Simulation summary

[an estimate of the branch point (r2SCAN)] monoclinic Sr2SiO4: branch-point energy EBP above the valence-band edge = 3.05 eV
[an estimate of the branch point (r2SCAN+rVV10)] BaSiS3 [P2_1/c]: branch-point energy EBP above the valence-band edge = 1.52 eV